Computed values

Compound & Symmetry & Case & Method & Remark & Result \\
\hline
monoclinic ZrO2 & P21/c & Cl on O's site next to Mg on Zr's site, charge -1, on the O site with 3 Zr at 2.05 to 2.16 Å & r²SCAN & such values missed their lab check & initial-state chemical shift of the O 1s binding energy with respect to the defect-free host, averaged over 2 atoms located 2.2 Å from the center of the defect -0.64 eV; defect-induced change in the 1s binding energy of one oxygen atom 2.4 Å from the center of the defect (initial-state model, relative to the perfect crystal) -0.67 eV; defect-induced change in the 1s binding energy of one oxygen atom 2.6 Å from the center of the defect (initial-state model, relative to the perfect crystal) -0.66 eV; defect-induced change in the 1s binding energy of one oxygen atom 2.7 Å from the center of the defect (initial-state model, relative to the perfect crystal) -0.55 eV; defect-induced change in the 1s binding energy of one oxygen atom 3.1 Å from the center of the defect (initial-state model, relative to the perfect crystal) -0.37 eV; defect-induced change in the 1s binding energy of one oxygen atom 3.4 Å from the center of the defect (initial-state model, relative to the perfect crystal) -0.06 eV \\
corundum (Al2O3) & - & (La_{Al}–V_{Al}) defect complex, in the q = -3 charge state & r²SCAN & such values missed their lab check & defect-induced change in the 1s binding energy of one oxygen atom 2.9 Å from the center of the defect (initial-state model, relative to the perfect crystal) -2.50 eV; defect-induced change in the 1s binding energy of one oxygen atom 3.1 Å from the center of the defect (initial-state model, relative to the perfect crystal) -1.72 eV; defect-induced change in the 1s binding energy of one oxygen atom 3.5 Å from the center of the defect (initial-state model, relative to the perfect crystal) -2.39 eV; defect-induced change in the 1s binding energy of one oxygen atom 4.0 Å from the center of the defect (initial-state model, relative to the perfect crystal) -1.34 eV; defect-induced change in the 1s binding energy of one oxygen atom 4.2 Å from the center of the defect (initial-state model, relative to the perfect crystal) -2.13 eV; defect-induced change in the 1s binding energy of one oxygen atom 4.4 Å from the center of the defect (initial-state model, relative to the perfect crystal) -2.13 eV \\
monoclinic HfO2 & P21/c & (In_{Hf}–Ta_{Hf}) defect complex, in the q = 0 charge state & r²SCAN & such values missed their lab check & initial-state O 1s BE shift vs. pristine bulk (one atom at 3.1 Å from the defect center, lower-valued of 2 distinct environments there) -0.15 eV; initial-state chemical shift of the oxygen 1s binding energy, referenced to the perfect lattice, for the atom with the higher value of 2 distinct kinds lying 3.1 Å from the centre of the defect 0.21 eV; defect-induced change in the 1s binding energy of one oxygen atom 3.3 Å from the center of the defect (initial-state model, relative to the perfect crystal) 0.30 eV; defect-induced change in the 1s binding energy of one oxygen atom 3.4 Å from the center of the defect (initial-state model, relative to the perfect crystal) -0.10 eV; defect-induced change in the 1s binding energy of one oxygen atom 3.8 Å from the center of the defect (initial-state model, relative to the perfect crystal) 0.27 eV; defect-induced change in the 1s binding energy of one oxygen atom 3.9 Å from the center of the defect (initial-state model, relative to the perfect crystal) -0.33 eV \\